Simulation summary

formula; system; method; remark; result
cubic diamond (carbon); point defect Fe(C), charge -1, spin 1/2, about C3v symmetry, nucleus: C with 4 C at 1.54 to 1.55 Å, 3.04 Å from the atom with the most spin, mean of 3 alike; r2SCAN on HSE06 geometries; in a test radical the isotropic part was over 25% off the all-electron value; "isotropic ¹³C hyperfine coupling constant 5.83 MHz; axial component b of the carbon-13 hyperfine tensor (A∥ = a + 2b) 0.71 MHz"
4H-silicon carbide; interstitial C paired with Si-site vanadium, 4H polytype, charge +1, spin 1, on the quasi-cubic site of Si, about C3v symmetry, nucleus: C with 4 Si at 1.85 to 1.89 Å, 3.89 Å from the atom with the most spin, mean of 6 alike; DD-PBE0 on HSE06 geometries; the ground state is unsure; "isotropic ¹³C hyperfine coupling constant 3.67 MHz; axial component b of the carbon-13 hyperfine tensor (A∥ = a + 2b) 0.79 MHz; atomic spin population (Voronoi partitioning) 0.012 electrons"
h-boron nitride; C(N)-C(B) associate, at the measured lattice, charge +1, spin 1/2, about C2v symmetry, nucleus: C with 1 C at 1.43 Å and 2 B at 1.54 Å, part of the defect and with the most spin; DD-PBE0 on HSE06 geometries; -; "isotropic ¹³C hyperfine coupling constant 41.5 MHz; axial component b of the carbon-13 hyperfine tensor (A∥ = a + 2b) 51.4 MHz; atomic spin population (Voronoi partitioning) 0.548 electrons"